{"compound": "C6H7AuN4", "space_group": "P-1", "method": "r²SCAN+rVV10", "conduction-band effective mass [m_0]": 2.90}
{"compound": "monoclinic CLiMnNa2O7P", "space_group": "P2_1/m", "method": "r²SCAN+U", "conduction-band effective mass [m_0]": 0.59}
{"compound": "cubic Ba2H6Os", "space_group": "Fm-3m", "method": "r²SCAN", "conduction-band effective mass [m_0]": 1.20}
{"compound": "monoclinic Fe7O12Si2", "space_group": "C2/c", "method": "r²SCAN+U", "conduction-band effective mass [m_0]": 3.60}